Calculated properties

According to r²SCAN, TaNi4IrAuTe2 [C2/m] has a density of 11.80 g/cm3, an energy above the convex hull of competing phases of 65 meV per atom, an atomization energy per atom of 4.87 eV per atom and a DOS(EF) of 0.36 per eV per atom.

According to r2SCAN+D4, Bi₂O₂Se [I4/mmm] has a density of 9.55 g/cm3 and an energy above the convex hull of competing phases of -61 meV per atom.

At the r²SCAN level, LiCuSi₂B₁₂ [R3m] shows a density of 3.03 g/cm3, an energy above the convex hull of competing phases of 121 meV per atom and an atomization energy per atom of 5.57 eV per atom.

According to r²SCAN, Zr₂O₃(TeO₃) [P2₁] has a density of 5.74 g/cm3 and an atomization energy per atom of 6.18 eV per atom.

At the r²SCAN level, ScZr₁₉Sb₁₂N₃Br [P312] shows a density of 7.54 g/cm3, an energy above the convex hull of competing phases of 61 meV per atom, an atomization energy per atom of 5.41 eV per atom and a DOS(EF) of 0.42 per eV per atom.

At the r2SCAN+rVV10 level, RbSc12In11Ta4Se36 [P-6m2] shows a density of 5.13 g/cm3, an energy above the convex hull of competing phases of 116 meV per atom and an atomization energy per atom of 4.54 eV per atom.

According to r²SCAN, Ti₄Pt₂C₃ [R-3m] has a density of 9.42 g/cm3, an energy above the convex hull of competing phases of 71 meV per atom, an atomization energy per atom of 6.78 eV per atom and a DOS(EF) of 0.34 per eV per atom.

At the r²SCAN level, α-GaO(OH) [Pnma] shows a density of 5.20 g/cm3, an energy above the convex hull of competing phases of -13 meV per atom and an atomization energy per atom of 4.44 eV per atom. When GaO(OH) (Pnma) is measured, the density is 5.23 g/cm³ (orthorhombic, 298 K).

At the r2SCAN+rVV10 level, Sn₂P₂S₆ [Pc] shows a density of 3.50 g/cm3, an energy above the convex hull of competing phases of -26 meV per atom and an atomization energy per atom of 3.68 eV per atom. In experiments on Sn2P2S6 (Pc), the density is 3.54 g/cm³ (298 K).

According to r2SCAN+rVV10, MoFeSi [Pnma] has a density of 7.68 g/cm3, an energy above the convex hull of competing phases of 40 meV per atom, an atomization energy per atom of 5.56 eV per atom and a DOS(EF) of 0.51 per eV per atom.

At the r²SCAN level, Ti₂ReAl [Pmma] shows a density of 8.27 g/cm3, an energy above the convex hull of competing phases of 14 meV per atom and a DOS(EF) of 0.24 per eV per atom.

At the r²SCAN level, Rh₂Ir₅Sn₆Po₂ [P-3m1] shows a density of 12.13 g/cm3, an energy above the convex hull of competing phases of 34 meV per atom, an atomization energy per atom of 4.93 eV per atom and a DOS(EF) of 0.47 per eV per atom.

At the r²SCAN level, Sn₃WO₆ [R-3m] shows a density of 4.91 g/cm3, an energy above the convex hull of competing phases of 145 meV per atom and an atomization energy per atom of 5.11 eV per atom.

At the r²SCAN level, Sc₆Nb₁₂C₁₇ [P-31m] shows a density of 6.29 g/cm3, an energy above the convex hull of competing phases of 73 meV per atom, an atomization energy per atom of 7.27 eV per atom and a DOS(EF) of 0.28 per eV per atom.

At the r²SCAN level, Ti₈CrB₁₈ [P6/mmm] shows a density of 4.60 g/cm3, an energy above the convex hull of competing phases of 10 meV per atom, an atomization energy per atom of 6.66 eV per atom and a DOS(EF) of 0.21 per eV per atom.

At the r2SCAN+rVV10 level, Pd3Pb3Bi4 [R-3] (no spin) shows a density of 11.13 g/cm3, an atomization energy per atom of 3.44 eV per atom and a DOS(EF) of 0.464 per eV per atom.